Computed values

r2SCAN run on CdPbSeTe (R3m, No. 160), +1.6% axial strain in the [0001] direction finished: lowest optical phonon frequency at Γ (imaginary shown as negative) = 40.25 cm⁻¹
LDA run on GeZnO2 (Pmma) finished: theoretical band gap = 0.20 eV
LDA run on Cd6S3Se2Te (Cm, No. 8), -0.5% axial strain in the [100] direction (remark: doubtful: the gap is so narrow that the bands may be inverted) finished: hole effective mass m_h* harmonically averaged over directions = 0.158 m_0
PBEsol run on AlSc2N3 (P-3m1, No. 164) finished: V/N = 10.2 Å³/atom
LDA run on α-Ta2C (P-3m1), -1.2% biaxial strain in the (0001) plane (remark: without LO-TO splitting) finished: highest optical phonon frequency at Γ = 700 cm⁻¹
PET-OMat-S (machine-learned potential) run on Al3Ti3C5 (P6_3/mmc, No. 194), biaxial ε_∥ = +1%, (0001) plane finished: elastic strain energy = 3.120 meV/atom, average of the two in-plane principal stresses (tension taken as positive) = 4.604 GPa
PBEsol run on PtIrW2 (Pmm2, No. 25) finished: density of electronic states g(E) within roughly 0.2 eV on either side of the Fermi level = 0.472 states/eV per atom, average band velocity magnitude at E_F = 5.366 10⁵ m/s, polycrystalline shear modulus in the Voigt-Reuss-Hill approximation = 196.8 GPa, polycrystalline Young's modulus (Hill) = 497.1 GPa, Poisson's ratio ν_H in the Hill approximation = 0.263, polycrystalline longitudinal elastic wave velocity v_l = 5.389 km s⁻¹
PBE run on SnInAu2Ni (P3m1, No. 156) finished: density of electronic states g(E) within roughly 0.2 eV on either side of the Fermi level = 0.427 states/eV per atom
PBE run on BiRh2Zr2Sb (R3m, No. 160), +1% axial strain in the [0001] direction finished: elastic strain energy = 0.940 meV/atom, σ_uniaxial (tensile > 0) = 1.450 GPa
PBE+D3(BJ) run on PbSiN2 (P3m1, No. 156), biaxial ε_∥ = +0.5%, (0001) plane finished: theoretical band gap = 0.88 eV
PBEsol run on Ag6MgCl8 (Fm-3m, No. 225) finished: C44 = 5.98 GPa
r2SCAN run on Ca2MnSn2O7 (P-421m) finished: magnetization M = 0.00 μB/atom